DFT results

compound; space group; method; lowest q = 0 optical phonon frequency ν_opt (minus sign if imaginary) [cm^-1]
Al₂SbAs; P4̄m2; DFT-r2SCAN; 86.75